Calculated properties

formula  space group  case  theory  in-plane ρ_0 × λ (⊥ c) [10⁻¹⁶ Ω m²]  c-axis resistivity–mean free path product [10⁻¹⁶ Ω m²]
trigonal NiPtMn  P3m1  on the lattice of MnFeNi  DFT (PBEsol)  3.925  6.143
hcp Sc  -  at 1.5 GPa  DFT (PBE)  13.80  5.147
HfTiC2  P4/mmm  -  DFT (PBEsol)  25.62  24.44
alpha-Hf  -  -  DFT (PBEsol)  15.12  11.30
Ta2Si  P-3m1  -  DFT (PBEsol)  13.28  18.92
α-Ti  -  -  DFT (PBE)  12.75  10.27